We ran RPBE//rev-vdW-DF2 on Ni(PF₃)₄ on Ni/Si-terminated NiSi(111) in the presence of preadsorbed iodine (3.9 × 10¹⁴ atoms/cm²) (lateral cell area: 1.54 nm²) (remark: the same calculation in rev-vdW-DF2 missed its lab check on clean surfaces) and found that its adsorption energy (negative if bound) is 0.30 eV and its change in adsorption energy from the clean surface (positive if weaker) is 0.05 eV.
When octafluorocyclobutane adsorbed on hydroxylated bixbyite Y2O3(111), with 3.1 bridging OH per nm² (coverage 0.52 × 10¹⁴ cm⁻², molecular state) is calculated with HSE06-D3//r2SCAN+rVV10 (remark: not checked against measurements), the adsorption energy (negative if bound) is -0.48 eV.
We ran RPBE//rev-vdW-DF2 on Si₃H₈ on Si-terminated C54 TiSi₂(111) with preadsorbed CH₃ (10.3 nm⁻²) (lateral cell area: 1.36 nm²) (remark: the same calculation in rev-vdW-DF2 missed its lab check on clean surfaces; the surface itself rearranges; it may split as it lands; the layer has a lower arrangement that the search missed; may include a further rebuilding of the surface) and found that its adsorption energy (negative if bound) is 0.25 eV.
We ran RPBE//rev-vdW-DF2 on adsorbed SiHCl₃ on CoSi(100) (mixed Co/Si termination, CH₂CHCH₂ precoverage 3.4 nm⁻²) (lateral cell area: 1.17 nm²) (remark: the same calculation in rev-vdW-DF2 missed its lab check on clean surfaces; the layer rearranges into a higher form than its reference, and a lower one may exist) and found that its adsorption energy (negative if bound) is 1.09 eV.
We ran r2SCAN+rVV10//rev-vdW-DF2 on N2 adsorbed on Mo(110) precovered with 1.1 PhMe per nm² (lateral cell area: 1.75 nm²) (remark: the same calculation in rev-vdW-DF2 missed its lab check on clean surfaces) and found that its adsorption energy (negative if bound) is -1.83 eV.
When HI_ad on the Si termination of tetragonal MoSi₂(112) already bearing I adatoms at an areal density of 6.5 nm⁻² (lateral cell area: 1.24 nm²) is calculated with rev-vdW-DF2 (remark: this method missed its lab check on clean surfaces; the surface itself rearranges; the layer has a lower arrangement that the search missed), the adsorption energy (negative if bound) is -0.28 eV.
We ran rev-vdW-DF2 on CO₂ adsorbed on Si-terminated tetragonal WSi₂(112) precovered with 9.6 CO per nm² (lateral cell area: 1.24 nm²) (remark: this method missed its lab check on clean surfaces; the surface itself rearranges; the layer rearranges into a lower form than its reference; an adsorbed state may be short-lived; the layer has a lower arrangement that the search missed; the search may have missed a lower arrangement of the layer; may include a further rebuilding of the surface; the layer is metastable) and found that its adsorption energy (negative if bound) is 0.62 eV.
When CH₃ on Al/Rh-terminated RhAl(110) in the presence of preadsorbed chlorine (5.9 × 10¹⁴ atoms/cm²) (lateral cell area: 1.01 nm²) is calculated with RPBE//rev-vdW-DF2 (remark: the same calculation in rev-vdW-DF2 missed its lab check on clean surfaces), the adsorption energy (negative if bound) is -0.84 eV and the change in adsorption energy from the clean surface (positive if weaker) is 0.52 eV.